Simulation summary

Within LDA on r²SCAN+rVV10 geometries, a free-standing (010) film of 2 cation layers cut from antipolar orthorhombic (Pbca) HfO2 (indexed on a 10.0 × 5.2 × 5.0 Å cell, bare) (remark: not checked against measurements) is found to have an E(parent bulk) − E(monoclinic P21/c bulk) of 28.9 meV per cation.

a free-standing (110) slab of tetragonal (P42/nmc) Hf$_{0.5}$Zr$_{0.5}$O$_2$ with 6 cation layers (orientation referred to a 3.6 Å × 3.6 Å × 5.2 Å cell, cation planes alternately Hf and Zr, peroxide formed by adding 2 O per 26 Å² to each face) was studied in r²SCAN+rVV10 (remark: not checked against measurements), where its E(parent bulk) − E(monoclinic P21/c bulk) equals 94.9 meV per cation.

a free-standing (112) slab of tetragonal (P42/nmc) ZrO$_2$ with 8 cation layers (top and bottom surfaces each with 1 × (3 O removed, 2 N put in their place) per 37 Å² in-plane cell, indices in the 3.6 × 3.6 × 5.2 Å basis) was studied in HSE06 on r²SCAN+rVV10 geometries (remark: not checked against measurements), where its E(parent bulk) − E(monoclinic P21/c bulk) equals 95.3 meV per cation.